With DFT (r2SCAN), we obtain for Mo at the Σ11 (113)[1-10] symmetric tilt grain boundary in fcc Ir (most stable site, one solute atom per 0.86 nm²) a shortest Mo-Ir distance from the solute of 2.64 Å, a Mo solute charge from Bader analysis of 1.23 e and a V_Voronoi of the Mo solute of 14.0 Å³.